Formula, Space group, System, Theory, Remark, Result
C2H4 on monoclinic HfO2(001) after fluorination to 7.6 bridging F per square nanometre, -, "adsorbed as the whole molecule, 0.95 per square nanometre", r2SCAN+rVV10, "one of several forms of this termination; the surface is metastable, as it has a lower form", "shortest interfacial C-Hf bond, adsorbate C to substrate Hf 2.90 Å; maximum change in C–C bond length upon adsorption 0.009 Å; largest Δd(C-H) on adsorption 0.004 Å"
α-cristobalite SiO2(101) with 4.9 Cl per nm², -, "reaction Mo(CO)6 → Mo(CO)5* + CO, 1.63 nm² cell", r2SCAN+rVV10, -, partial charge of the reacting Cl atom at the transition state from Bader analysis -0.78 e; partial charge of the reacting Mo atom at the transition state from Bader analysis 1.40 e; partial charge of the reacting C atom at the transition state from Bader analysis 1.16 e
decomposition of adsorbed BN(C(CH3)(NCH3))(CH3) to adsorbed Me-amd and an adsorbed boron atom on Rh(111), -, "Me-amd: N,N'-dimethylacetamidinate", RPBE//rev-vdW-DF2, not checked against measurements, "reaction energy relative to isolated adsorbed species, without coadsorbate interactions 1.22 eV"
a 5-atom Fe cluster on graphene, -, lowest flat-lying form, r2SCAN+rVV10, -, "closest Fe···Fe contact within the cluster 2.30 Å; minimum distance to surface C atoms 2.13 Å; cluster net charge from Bader analysis 1.30 e; μ_spin(cluster), Hirshfeld 16.9 μ_B; cluster–substrate binding energy excluding the relaxation of the detached cluster (positive = bound) 1.54 eV"
gaseous Se(SiMe3)⁺, -, "triplet, cation of: (trimethylsilyl)selenium", PBE0-D3(BJ)//ωB97X-D3(BJ), "the singlet is spin-contaminated, so the true gap is probably about twice this", electronic energy difference (singlet minus triplet) 0.38 eV
wurtzite zinc(II) oxide, -, "N atom occupying an O lattice site, charge 0, spin 1/2, about Cs symmetry, nucleus: O with 4 Zn at 1.97 to 1.99 Å, 3.21 Å from the atom with the most spin, mean of 4 alike", HSE06 hybrid DFT, its structure isn't quite that of the measured centre, isotropic hyperfine interaction with the oxygen-17 nucleus -2.53 MHz; ¹⁷O dipolar hyperfine coupling T (A∥ = a_iso + 2T) -2.58 MHz; ¹⁷O NQCC 0.16 MHz; quadrupolar asymmetry parameter η_Q 0.44; spin density integrated over the atom's Voronoi cell 0.013 electrons; p-orbital spin population in the atom's PAW sphere 0.012 electrons
"As dangling bond (backed by one Al, one Ga and one In) with added F near the interface of Al2O3 on As-terminated In0.5Ga0.5As(001)", -, "in In0.5Ga0.5As, 0.8 Å from the lower As-terminated In0.5Ga0.5As(001)/Al2O3 interface (no. 2)", HISS, one site in one model; one charge is only metastable; a lower structure may be missing; the passivant doesn't stay bonded at the defect; the defect moves or rebonds away from this site; a nearby site is lower; a lower state of another sort isn't counted; the same calculation in HSE06 missed its lab check, "E(0/-1) − E_V, with E_V of In0.5Ga0.5As -0.57 eV"
the gas-phase dissociative electron attachment e⁻ + BHCl → BH⁻ + Cl, -, -, B2GP-PLYP-D3(BJ)//ωB97X-D3(BJ), not checked against measurements, thermodynamic threshold (T = 0 K) 4.35 eV
H–Si(100)(2×1) with one Si–H bond per dimer atom, -, "surface Si atom (bonded to H and 2 Si, and to Cl of the adsorbate; 0.1 Å above the adsorbate-free surface's top heavy atom) beside reacted ClF3 (split into Cl (on Si) and 3 × F (on Si)), surface coverage 0.85 nm⁻²", r2SCAN on r2SCAN+rVV10 geometries, other products may be lower, "initial-state Bader charge of Si (no core hole) 1.34 e; Bader charge on core-ionised Si, counting the hole's positive charge 0.21 e"
"NH2/NH-terminated amorphous Si3N4 (4.3 NH2/nm², 4.3 NH/nm²)", -, "inhibitor layer of trimethoxy(phenyl)silane (bound by SiPh(OMe)3 + H* → SiC8H11O2* + CH4O), slab cell with a surface area of 1.16 nm²", optB88-vdW//r2SCAN+rVV10, r2SCAN+rVV10 missed its lab check on layers' densities and losses; one patch of a glass that a learned potential made; the slab has a lower form; this layer may not form, "saturation density of molecules, until sites are exhausted or further molecules bind over 0.5 eV more weakly than the first 1.7 molecules per nm²"
[Y(C2H5O7P2)(OH)(H2O)6]⁻ in aqueous solution, -, "dodecahedral, singlet, ligand bound by 1 phosphoryl O, protonated at alcohol O and phosphoryl O; ligand, in any protonation state: 1-hydroxyethane-1,1-diphosphonate", B3LYP-D4/C-PCM with no outer waters, -, bond length from Y to the ligand's phosphoryl O 2.263 Å; d(Y–OH) 2.207 Å; shortest bond distance between yttrium and an aqua ligand 2.423 Å; largest Y–O_w bond distance 2.546 Å
"amorphous multicomponent oxide with In, Ga and Zn cations in a mole ratio of 1:1:4", -, "In atom (bonded to 6 O; 3.82 Å from the defect) at an O vacancy holding one H (charge +1; as H on metal; the missing O was bonded to 1 In and 3 Zn; nearest metals Zn at 1.7 Å, Zn at 1.9 Å, In at 2.2 Å, Zn at 2.5 Å and Ga at 3.6 Å)", LAK on r2SCAN geometries, "such values missed their lab check, which had only other elements; a learned potential made the glass", ¹¹⁵In NQCC (C_Q) 89 MHz
"freestanding (001)-oriented Hf0.5Zr0.5O2 thin film 6 cation layers thick, cut from the ferroelectric orthorhombic Pca2_1 phase", -, "polar axis c, Hf and Zr in alternate planes, 1×2 cell, with 2 × (OH⁻ added on the positive face and H⁺ added on the negative face), doped with 1 Ti for Hf per 53 Å² cell, dopants in the middle layers", PBEsol on r2SCAN+rVV10 geometries, not checked against measurements; sensitive to the arrangement of H; its sign can depend on which middle layer the dopants took, change in E_vac(positive polar face) − E_vac(negative polar face) due to doping 0.12 eV
gas-phase protolysis Rh(C2H4)2Cp + HCl → Rh(C2H4)2Cl + CpH, -, -, ωB97M-V//ωB97X-D3(BJ), -, Eckart tunnelling factor κ at 100 °C for the highest TS 1.1; Eckart tunnelling factor κ at 200 °C for the highest TS 1.1; Eckart tunnelling factor κ at 300 °C for the highest TS 1.1; Eckart tunnelling factor κ at 400 °C for the highest TS 1
"Pca21 Y:ZrO2 (6.25% Y on the cation sublattice, 1.56% compensating V_O on the O sublattice, dopants filling adjacent (001) cation planes in sequence)", -, "Zr30Y2O63 supercell, zero stress", DFT (PBEsol), -, a-axis lattice parameter 5.247 Å; lattice parameter b 5.073 Å; unit-cell edge c 5.105 Å
gas-phase ion-pair formation e⁻ + ZnEt(CF3) → ZnEt⁺ + CF3⁻ + e⁻, -, -, r2SCAN-D4//ωB97X-D3(BJ), not checked against measurements, thermodynamic threshold (T = 0 K) 8.51 eV
chlorine transfer from adsorbed SiCl3OCH(CH2N(CH3)2)(CH3) to the Ni/Si-terminated NiSi(111) surface leaving adsorbed SiCl2OCH(CH2N(CH3)2)(CH3), -, -, optB88-vdW//rev-vdW-DF2, not checked against measurements, "reaction energy relative to isolated adsorbed species, without coadsorbate interactions -1.10 eV"
CHC on O-precovered Ir(111) (7.8 O/nm²), -, lateral cell area: 1.03 nm², r2SCAN+rVV10//rev-vdW-DF2, the same calculation in rev-vdW-DF2 missed its lab check on clean surfaces, "formation energy (reference species: CH4(g), H2(g)) 3.88 eV; adsorption energy penalty vs. the clean surface (positive = weaker binding) 1.27 eV"
β-silicon carbide, -, "Ni atom occupying a Si lattice site, net magnetization 1 μB (q = +1), 2 μB (q = 0)", r2SCAN meta-GGA, this method missed its lab check, trap level E_t − E_v (0/+) 0.41 eV; donor ionization energy (0/+) 1.31 eV
gas-phase reaction Co(iPr-amd)2 → CoH(iPr-amd) + CH3CH(CH3)NC(CH3)NC(CH3)CH3, -, "iPr-amd: N,N'-diisopropylacetamidinate", ωB97M(2)//PBE0-D3(BJ), the same calculation in ωB97M-V missed its lab check on main-group barriers; the saddle lies below the separated products, activation enthalpy at 298 K (one step) 160.3 kJ mol⁻¹
rearranged bare β-Ga2O3(010) after HF adsorption to a coverage of 2.9 nm⁻², -, A = 1.37 nm² per surface cell, r2SCAN+rVV10, "a rebuilt layer, which a real surface needn't reach", mean net atomic charge (Bader) of added F with 1 Ga neighbours -0.77 e; ⟨d(F–Ga)⟩ for added F bonded to 1 Ga 1.796 Å
gas-phase reaction GaBr3(OH2) → GaBr3 + H2O, -, -, a collision-limit estimate on ωB97M-V//PBE0-D3(BJ), not checked against measurements, log₁₀ of the upper-bound high-pressure-limit rate coefficient in s⁻¹ at 200 °C 8.6; log₁₀ of the upper-bound high-pressure-limit rate coefficient in s⁻¹ at 300 °C 10.0; log₁₀ of the upper-bound high-pressure-limit rate coefficient in s⁻¹ at 400 °C 10.9
the first intermediate in the aqueous cleavage of the Ge-N bond of Ge(OH)3-NHGeH3 (a cluster model of germanium oxynitride) by F⁻, -, "3 further explicit waters, etchant at 1 mol/L, associative path; at this point: adduct", B3LYP-D4/C-PCM, -, interatomic distance r(Ge-N) for the bond to the departing group 1.846 Å; new-bond length d(Ge–F) 1.967 Å; angle between the newly bound group and the leaving group at the reaction center 87 °
2H-aluminum nitride, -, "Ge atom occupying an Al lattice site, charge state -1, free-carrier scattering neglected, defect concentration 1 × 10²⁰ cm⁻³, directionally averaged", HSE06 (partly with r2SCAN force constants) + T-matrix and Boltzmann transport, the same calculation in r2SCAN missed its lab check on dopants that give free carriers; the defect's scattering is probably a little low, "κ_L (300 K, boundary MFP 20 nm) 26.6 W m⁻¹ K⁻¹; κ_L (300 K, boundary MFP 100 nm) 50.5 W m⁻¹ K⁻¹; κ_L (300 K, boundary MFP 1000 nm) 71.9 W m⁻¹ K⁻¹"
dissociation of SbOF3 into SbOF2 and F in the gas phase, -, -, r2SCAN-D4//ωB97X-D3(BJ), not checked against measurements, BDE at 0 K 3.65 eV
amorphous In-Zn oxide (In:Zn = 1:2), -, "O atom (bonded to 2 In and 2 Zn; 3.05 Å from the defect) at an O vacancy holding one H (charge +1; as H on metal; the missing O was bonded to 2 In and 2 Zn; nearest metals Zn at 1.9 Å, In at 2.1 Å, In at 2.3 Å, Zn at 2.9 Å and Zn at 3.5 Å)", HSE06 on r2SCAN geometries, such values missed their lab check; a learned potential made the glass, ¹⁷O quadrupole coupling C_Q (eQV_zz/h) 2.07 MHz
amorphous Hf41Si11N48 with one Hf atom replaced by Ru, -, unweighted average over sites, PBEsol on r2SCAN geometries, not checked against measurements; a learned potential made the glass, substitution energy with bulk Ru and bulk Hf as reference states 3.64 eV
ruthenium aluminide, "Pm-3m, cubic", "step edge parallel to [1-10] between (110) terraces, 1 ML step without reconstruction, from vicinal (4 4 -1) (w_terrace = 11.9 Å), 2nd most stable step-edge termination at mid-range μ in PBEsol, CN_min = 7 (Ru), ΔN_Al = −0.5 per period referenced to bulk and terraces", DFT (PBEsol), -, step relaxation energy per period (unrelaxed minus relaxed) 305 meV; additional missing neighbours per period along the step compared with the terraces (within 3.09 Å) 4; step-edge repeat length 4.21 Å; step height 2.11 Å
β-ZrF4(100) + 1 ZrF4 unit, -, "reaction Zr* + 4 F* + 4 SiCl4(g) → ZrCl4(g) + 4 SiFCl3(g) at the added Zr atom (originally bonded to 6 F), A = 1.54 nm² per surface cell", HSE06-D3(BJ)//r2SCAN+rVV10, r2SCAN+rVV10 missed its lab check on which materials etch, total reaction energy per atom removed 0.45 eV
"amorphous multicomponent oxide with In, Ga and Zn cations in a mole ratio of 1:3:6", -, "Zn atom (neighbours O at 1.90, 1.92, 1.99 and 2.08 Å; nearest metal Ga at 2.72 Å; 4.28 Å from the defect) at an O vacancy (charge +1; the missing O was bonded to 2 Ga and 2 Zn; nearest metals Ga at 1.8 Å, Zn at 1.9 Å, Ga at 2.4 Å, Zn at 2.4 Å and Ga at 3.5 Å)", r2SCAN meta-GGA, not checked against measurements; a learned potential made the glass; the isotropic part lacks core polarization; this form is never the stable one in HSE06, A_iso(⁶⁷Zn) 6.7 MHz; zinc-67 principal hyperfine parameter A of smallest magnitude 6.0 MHz; principal ⁶⁷Zn HFCC (middle in magnitude) 6.3 MHz; ⁶⁷Zn HFC tensor principal value of greatest magnitude 7.9 MHz
hydroxylated alpha-Al2O3 (0001) carrying 15.3 × 10¹⁴ bridging OH/cm², -, "band of the antisymmetric Mo-O stretch of O bonded to two Al and Mo (mixed with the bend of OH bonded to two Al; skeletal bend at Al bonded to six O; one mode per cell) at the reacting site after the step O-H* + O-MoF5* → (O)2MoF4* + HF (earlier: MoF6 binds at O-H and loses F as HF), A_cell = 1.4 nm²", r2SCAN+rVV10, the product may have lower forms, ⟨d⟩ of the stretching bonds 1.849 Å; longitudinal interatomic force constant (Cartesian IFC) of the bond 18.1 eV/Å²
Al2Ti, Cmmm, "Al-Ti divacancy, with the a axis shorter than b", RPBE, the same calculation in r2SCAN missed its lab check on diffusion in compounds, "effective energy of formation of the defect at 300 °C, stoichiometric crystal 2.73 eV"